{"compound": "uncovered (10-10) surface of hexagonal wurtzite-type ZnO", "system": "ordered monolayer of the thiol C11H24S (R-SH → RS* + H*, R = undecyl, H* on a surface anion), 3.98 molecules/nm², 2 per cell", "method": "BEEF-vdW on rev-vdW-DF2 geometries", "remark": "not checked against measurements", "reaction energy per molecule (from the uncoated surface and the gas, negative if favourable) [eV]": -2.28}
{"compound": "near-interfacial indium vacancy in the Al2O3/In0.5Ga0.5As(110) system", "system": "2.6 Å into In0.5Ga0.5As from interface 2, lower (110) face of In0.5Ga0.5As against Al2O3, site bonded to 4 As", "method": "HISS", "remark": "one site in one model; one charge is only metastable; the defect moves or rebonds away from this site; includes a wider rearrangement of the stack; not converged with the cell's size; an unsure charge correction; the same calculation in HSE06 missed its lab check", "transition level above valence band of In0.5Ga0.5As (+1/-1) [eV]": -0.06}